Computed values

SnPb5SiO8 in Imm2 by GGA-PBEsol => conduction-band effective mass 0.45 m_0
ZnIn3PSe4 in P1 by LDA => conduction-band effective mass 0.09 m_0
Sn7GeAs8Se8 in P2 by r2SCAN+D3(BJ) (remark: doubtful) => conduction-band effective mass 0.43 m_0
Ba2AlO3Br in P4/nmm by GGA-PBEsol => conduction-band effective mass 0.55 m_0